First-principles data

[HSE06 hybrid DFT] Ba2CuO2F in R-3m, neutral Ba vacancy, 42-atom cell: total magnetic moment per cell = 2 Bohr magnetons
[r2SCAN meta-GGA] tetragonal Al5NP4 in I-4, neutral P on the Al site (P_Al) (next to 4 P), 30-atom cell (remark: doubtful): total magnetic moment per cell = 0.104 Bohr magnetons, highest spin moment of any atom = 0.011 Bohr magnetons
[DFT (PBEsol)] cubic Cs2NaLuAt6 in Fm-3m, neutral At monovacancy (V_At), 30-atom cell: total magnetic moment per cell = 1 Bohr magnetons, highest spin moment of any atom = 0.134 Bohr magnetons
[SCAN+rVV10] tetragonal Ag2SbAlTe4 in I-4, Zn atom occupying an Ag lattice site (Zn_Ag) (site 2 of 2), 1 in 10 (remark: doubtful: the moment doesn't fit the electron count, so bands are partly filled on this k-mesh): total magnetic moment per cell = 0.750 Bohr magnetons, highest spin moment of any atom = 0.037 Bohr magnetons
[DFT (PBEsol)] orthorhombic In3Ga2Al3N8 in Cmm2, neutral Ga monovacancy (V_Ga) (site 1 of 2), 32-atom cell (remark: doubtful: the cell, or its vacuum, may be too small for this result): total magnetic moment per cell = 0.999 Bohr magnetons, highest spin moment of any atom = 0.313 Bohr magnetons
[DFT-LDA] IrS2O8 in C2/m, Cl substituting for O (site 1 of 3), 1 in 24 (remark: doubtful: the cells may be in different spin or electronic states, so their differences needn't come from the stated change): total magnetic moment per cell = 0.241 Bohr magnetons, highest spin moment of any atom = 0.295 Bohr magnetons
[DFT (PBEsol)] hexagonal zinc(II) selenide, Si atom occupying a Se lattice site (Si_Se), 1 in 18 (remark: doubtful): total magnetic moment per cell = 0.250 Bohr magnetons, highest spin moment of any atom = 0.054 Bohr magnetons
[BEEF-vdW] monoclinic HNiOCl in Cm, Sb atom occupying a Ni lattice site (Sb_Ni), 1 in 9: total magnetic moment per cell = 15 Bohr magnetons, highest spin moment of any atom = 1.498 Bohr magnetons
[PBEsol+SOC] rhombohedral LiMgH3 in R-3, Co atom occupying a Li lattice site (Co_Li), 1 in 8: total magnetic moment per cell = 1.999 Bohr magnetons, highest spin moment of any atom = 1.578 Bohr magnetons, magnitude of the largest atomic orbital magnetic moment = 0.089 Bohr magnetons
[r²SCAN+D3(BJ)-ATM] La3SbO3 in C2/m, Ge substituting for Sb, 16.7% Ge (remark: doubtful): total magnetic moment per cell = 0.333 Bohr magnetons, highest spin moment of any atom = 0.078 Bohr magnetons
[r2SCAN meta-GGA] CaNi2RuO6 in R3, In substituting for Ru, 1 in 4: total magnetic moment per cell = 19 Bohr magnetons, highest spin moment of any atom = 1.696 Bohr magnetons
[r2SCAN meta-GGA] trigonal K3NaFe2O8 in P-3m1, Co atom occupying a Fe lattice site (Co_Fe), 1 in 6 (remark: doubtful: the run may have ended in a false, metastable or unconverged electronic or spin state): total magnetic moment per cell = 13 Bohr magnetons, highest spin moment of any atom = 1.708 Bohr magnetons
[r2SCAN meta-GGA] monoclinic Sc3InAl4N8 in Pm, neutral N monovacancy (V_N) (site 2 of 8), 48-atom cell: total magnetic moment per cell = 1 Bohr magnetons, highest spin moment of any atom = 0.103 Bohr magnetons
[r²SCAN+rVV10] Mo2SSe3 in Pmm2, neutral Mo vacancy (site 4 of 4), 48-atom cell (remark: doubtful): total magnetic moment per cell = 4 Bohr magnetons
[PBE0-1/3] trigonal RbFeO6I in P312, neutral O self-interstitial (O_i), 27-atom cell: total magnetic moment per cell = 8 Bohr magnetons, highest spin moment of any atom = 1.937 Bohr magnetons
[r²SCAN+D3(BJ)] In3Al2P5 in Cm, neutral In vacancy (site 2 of 3), 30-atom cell: total magnetic moment per cell = 3 Bohr magnetons, highest spin moment of any atom = 0.439 Bohr magnetons
[optB88-vdW] HfTiSnS6 in P3m1, neutral Hf vacancy, 36-atom cell (remark: doubtful: the moment doesn't fit the electron count, so bands are partly filled on this k-mesh): total magnetic moment per cell = 0.669 Bohr magnetons, highest spin moment of any atom = 0.109 Bohr magnetons
[rVV10] hexagonal InGa3Se4 in P6_3mc, Cd atom occupying a Ga lattice site (Cd_Ga) (site 3 of 3), 1 in 18 (remark: doubtful): total magnetic moment per cell = 0.120 Bohr magnetons, highest spin moment of any atom = 0.015 Bohr magnetons
[r2SCAN meta-GGA] orthorhombic lead tetroxide in Pbam, Fe atom occupying a Pb lattice site (Fe_Pb) (site 2 of 2), 1 in 12: total magnetic moment per cell = 4 Bohr magnetons, highest spin moment of any atom = 3.416 Bohr magnetons
[rev-vdW-DF2] monoclinic Hf4S3Se5 in Pm, Bi atom occupying a Se lattice site (Bi_Se) (site 2 of 5), 1 in 10 (remark: doubtful): total magnetic moment per cell = 0.109 Bohr magnetons, highest spin moment of any atom = 0.028 Bohr magnetons
[r²SCAN+D3(BJ)] trigonal Ga7AlTe3Se5 in P3m1, Br atom occupying a Se lattice site (Br_Se) (site 2 of 5), 1 in 15 (remark: doubtful): total magnetic moment per cell = 0.250 Bohr magnetons, highest spin moment of any atom = 0.022 Bohr magnetons
[r²SCAN+rVV10] rhombohedral MgZn7O8 in R3m, Co atom occupying a Zn lattice site (Co_Zn) (site 4 of 7), 1 in 21: total magnetic moment per cell = 3.03 Bohr magnetons, highest spin moment of any atom = 2.502 Bohr magnetons
[BEEF-vdW] sulphotsumoite (Bi3Te2S), vanadium atom occupying a Bi lattice site (next to 3 S), 1 in 18 (remark: doubtful: the moment doesn't fit the electron count, so bands are partly filled on this k-mesh): total magnetic moment per cell = 2.221 Bohr magnetons, highest spin moment of any atom = 1.978 Bohr magnetons
[r²SCAN+D3(BJ)] trigonal LaPtSbO6 in P312, neutral Sb self-interstitial (Sb_i), 54-atom cell: total magnetic moment per cell = 1 Bohr magnetons, highest spin moment of any atom = 0.211 Bohr magnetons